{"formula": "tetragonal AlMn2Mo", "sg": "P4/mmm, no. 123", "xc": "DFT (r2SCAN)", "magnetization M [μ_B/atom]": 1.34}
{"formula": "triclinic CaMoO3", "sg": "P-1, no. 2", "xc": "r²SCAN+U", "magnetization M [μ_B/atom]": 0.00}
{"formula": "Tl3Sr2USe6", "sg": "C2/m", "xc": "r²SCAN+rVV10", "magnetization M [μ_B/atom]": 0.00}
{"formula": "BaFeCl4", "sg": "I4122", "xc": "r²SCAN+U+rVV10", "magnetization M [μ_B/atom]": 0.00}
{"formula": "rhombohedral Bi2GeNiO6", "sg": "R3, no. 146", "xc": "r²SCAN+U", "magnetization M [μ_B/atom]": 0.00}
{"formula": "tetragonal AlF6Li2", "sg": "P42/mnm, no. 136", "xc": "DFT (r2SCAN)", "magnetization M [μ_B/atom]": 0.11}
{"formula": "V3Rh3Pt2", "sg": "Pmmm", "xc": "DFT (r2SCAN)", "magnetization M [μ_B/atom]": 0.00}
{"formula": "monoclinic Co2La2Sn", "sg": "C2/c, no. 15", "xc": "DFT (r2SCAN)", "magnetization M [μ_B/atom]": 0.00}
{"formula": "orthorhombic Co2Ti2Zr", "sg": "Cmc21, no. 36", "xc": "DFT (r2SCAN)", "magnetization M [μ_B/atom]": 0.00}
{"formula": "tetragonal Cl10ORu2Tl4", "sg": "I4/mmm, no. 139", "xc": "r²SCAN+rVV10", "magnetization M [μ_B/atom]": 0.00}
{"formula": "tetragonal AuTi2V", "sg": "P4/mmm, no. 123", "xc": "DFT (r2SCAN)", "magnetization M [μ_B/atom]": 0.00}
{"formula": "monoclinic Ce8MnS17", "sg": "C2/m, no. 12", "xc": "DFT (r2SCAN)", "magnetization M [μ_B/atom]": 0.19}